self-trapped holes (a peroxide at charge +2) in amorphous InGaZnO4 of low density (5.53 g/cm³), within a few Å of an O atom contributing to the VBM, initially fourfold coordinated by Ga (1.95 Å) and Zn (1.97, 2.04, 2.08 Å) by r2SCAN (remark: a learned potential made the glass; not checked against measurements, and a related check on crystals missed; one site in one model) => (+2/0) charge transition level below the CBM 1.08 eV, (+2/0) charge transition level above the VBM 0.19 eV